{"formula": "HfPtS2Se2", "sg": "Pm", "case": "2D slab, 2 monolayers", "xc": "rev-vdW-DF2", "computed band gap [eV]": 0.21}
{"formula": "KLaFeTaO6", "sg": "P4mm", "xc": "HSE03", "remark": "not the ground state", "largest spin moment on one atom [μB]": 4.021}
{"formula": "β-indium monoselenide", "case": "2D slab, 1 ML", "xc": "r2SCAN+rVV10", "ionization energy [eV]": 6.30}
{"formula": "ordered InP0.5As0.5", "sg": "I-42d", "case": "neutral antisite In on the As sublattice (In_As), 32-site supercell, all Δμ = 0 relative to the elemental phases", "xc": "PBE", "remark": "doubtful: it includes the strain energy of another functional's geometry", "defect formation energy [eV]": 2.34}
{"formula": "AlIn2GaO6", "sg": "R3", "xc": "PBEsol", "mean electron mass [m_e]": 0.22}
{"formula": "ZrTaC2", "sg": "P4/mmm", "xc": "revTPSS", "remark": "doubtful", "density of states within about 0.4 eV of the Fermi level [states/eV per atom]": 0.282}
{"formula": "MnGaSn", "sg": "P4/nmm", "xc": "LDA", "volume [Å³/atom]": 16.2}
{"formula": "wurtzite indium(III) antimonide (10-10)", "case": "film 4.0 angstroms in thickness", "xc": "SevenNet-0 (machine-learned potential)", "surface energy [J/m2]": 0.28}
{"formula": "Be2Cd3S4Te", "sg": "I-4m2", "xc": "PET-OMAD-S (machine-learned potential)", "volume [Å³/atom]": 21.5}
{"formula": "Rb2CdI4", "sg": "I4/mmm", "xc": "PBEsol", "volume [Å³/atom]": 44.4}
{"formula": "BP", "case": "(110) film, about 10 Å thick, with Sb for the outermost P", "xc": "PBEsol", "density of states within about 0.2 eV of the Fermi level [states/eV per atom]": 0.185}
{"formula": "BaCaTi2O6", "sg": "Amm2", "case": "Cs substituting for Ba (Cs_Ba), 1/4 substitution", "xc": "HSE06", "computed gap between filled and empty levels [eV]": 0.000}
{"formula": "HfTaNbC3", "sg": "I4mm", "case": "Mo substituting for Nb, 1 in 5", "xc": "PBEsol", "substitution energy [eV]": 1.43}
{"formula": "wurtzite AlP", "sg": "P63mc", "case": "(10-10) surface, 6.7 Å film", "xc": "PBE+D3(BJ)", "electron affinity [eV]": 3.94}
{"formula": "Mn2ZnAl", "sg": "P4/mmm", "xc": "MACE-MPA-0 (machine-learned potential)", "volume [Å³/atom]": 13.4}
{"formula": "SnSi2Ge3", "sg": "Pmn21", "case": "B substituting for Si (site 1 of 2), 1 in 8", "xc": "PBEsol+SOC", "remark": "doubtful: it includes the strain energy of another functional's geometry", "substitution energy [eV]": 0.79}
{"formula": "metallic rhodium (Rh)", "case": "slab cut parallel to the (111) plane, approx. thickness 11 Å, Pt instead of the outermost Rh", "xc": "r2SCAN", "density of states within about 0.2 eV of the Fermi level [states/eV per atom]": 1.145}
{"formula": "Mg2SnSiN4 (100)", "sg": "I-4", "case": "film 7.1 angstroms in thickness", "xc": "PBE+D3", "work function [eV]": 5.12}
{"formula": "germanium difluoride (GeF2)", "sg": "P41212", "xc": "SevenNet-0 (machine-learned potential)", "energy of formation [eV/atom]": -2.09, "observed": "GeF2 (P212121): formation enthalpy = -157.35 kcal/mol (298 K)"}
{"formula": "Zr5Bi3As", "sg": "P63/mcm", "xc": "PBE", "lattice constant a [Å]": 8.809, "lattice constant c [Å]": 6.085}
{"formula": "NbGeCSi", "sg": "P3m1", "case": "(11-20) surface, 7.3 Å film", "xc": "PBEsol", "mean distance to the nearest neighbour [Å]": 2.099, "distance between the film's outermost nuclei [Å]": 7.112, "shortest distance between two atoms [Å]": 1.926}
{"formula": "C54 titanium disilicide", "case": "neutral N interstitial (N_i), -3% biaxial (010) strain, 36-atom supercell, Si-rich conditions", "xc": "PBE", "defect formation energy [eV]": 1.64}
{"formula": "Mo2SBr2", "sg": "Cmcm", "case": "Te substituting for Br (Te_Br) (2-fold site), 1/12 substitution", "xc": "r2SCAN+D3(BJ)", "net spin moment of the cell [μB]": 1, "largest spin moment on one atom [μB]": 0.365}
{"formula": "Ca2Mg4AsBi3", "sg": "P3m1", "xc": "PBEsol", "energy of formation [eV/atom]": -0.64}